| Crystal | Symmetry | Case | Theory | Ionisation energy [eV] |
|---|---|---|---|---|
| MgZn₇O₈(021) slab | Cm, No. 8 | top layer MgZn₃O₄, then Zn₄O₄, from the bulk band edges | r2SCAN meta-GGA | 5.87 |